Simulation summary

crystal; case; theory; remark; result
amorphous Si₃N₄ with NH₂ and NH (rearranged configuration); recoil ejection of Si(NH2) from the surface, single trajectory, 15.18 eV kick to the whole Si(NH₂) group along the outward normal (3 Si-N surface bonds, Si 2.25 Å below the topmost atom), 1.16 nm² cell at 0 K, fragment taken as the kicked atoms with the ligands they carried, less any lost on the way; r²SCAN molecular dynamics; a learned potential made the glass; "magnetic moment within the departing fragment's atomic spheres (at 6.63 fs) 0.00 μB; magnetic moment within the departing fragment's atomic spheres (at 14.79 fs) 0.00 μB; magnetic moment within the departing fragment's atomic spheres (at 24.56 fs) 0.23 μB; magnetic moment within the departing fragment's atomic spheres (at 43.01 fs) 0.45 μB; magnetic moment within the departing fragment's atomic spheres (at 70.24 fs) 0.38 μB; magnetic moment within the departing fragment's atomic spheres (at 97.23 fs) 0.36 μB"
fluorinated α-phase Al₂O₃(0001), 15.3 bridging fluorine atoms per square nanometre; recoil ejection of AlF from the surface, E_kick = 7.416 eV away from the surface along its normal, on AlF as a whole incl. bridging ligands, single run, 3 Al-O, 2 Al-F and 1 F-Al anchoring bonds, Al 0.84 Å below the topmost atom, 1.37 nm² cell, 0 K, fragment tracked as kicked atoms with attached ligands, dissociated ones removed; r²SCAN molecular dynamics; may be off, as the trajectory didn't conserve energy well; "magnetic moment within the departing fragment's atomic spheres (at 9.66 fs) 0.00 μB; magnetic moment within the departing fragment's atomic spheres (at 23.48 fs) 0.00 μB; magnetic moment within the departing fragment's atomic spheres (at 39.44 fs) 0.00 μB; magnetic moment within the departing fragment's atomic spheres (at 59.3 fs) 0.00 μB; magnetic moment within the departing fragment's atomic spheres (at 77.01 fs) 0.00 μB; magnetic moment within the departing fragment's atomic spheres (at 106.74 fs) 0.00 μB"
initially bare wurtzite ZnO(10-10), then modified (O replaced by 2 Cl: 1.5 per nm²); recoil ejection of Zn from the surface, kick along the outward normal to the Zn atom, which has 2 Zn-O and 2 Zn-Cl bonds to the surface and lies 2.85 Å below the highest atom, 1.34 nm² cell at 0 K, one trajectory after a recoil of 13.85 eV, the departing fragment being the kicked atoms with any ligands that hung on them, less any that have broken away; r²SCAN molecular dynamics; -; "magnetic moment within the departing fragment's atomic spheres (at 8.43 fs) 0.00 μB; magnetic moment within the departing fragment's atomic spheres (at 17.53 fs) 0.00 μB; magnetic moment within the departing fragment's atomic spheres (at 25.57 fs) 0.00 μB; magnetic moment within the departing fragment's atomic spheres (at 35.45 fs) 0.00 μB; magnetic moment within the departing fragment's atomic spheres (at 45.85 fs) 0.00 μB; magnetic moment within the departing fragment's atomic spheres (at 55.38 fs) 0.00 μB"
initially clean W(110) with 3.5 H atoms added per nm²; recoil ejection of WH from the surface, outward normal recoil on the WH moiety as a whole, bridging ligands shared with neighbours included, surface coordination 10 W-W/2 H-W, W 1.06 Å down from the highest atom, 0.85 nm² surface cell, 0 K, 10.88 eV, one trajectory, ejecta defined as the kicked atoms with ligands still bound, less any that have separated; r²SCAN molecular dynamics; -; "magnetic moment within the departing fragment's atomic spheres (at 174.62 fs) 4.38 μB; magnetic moment within the departing fragment's atomic spheres (at 234.34 fs) 4.50 μB; magnetic moment within the departing fragment's atomic spheres (at 305.45 fs) 4.54 μB"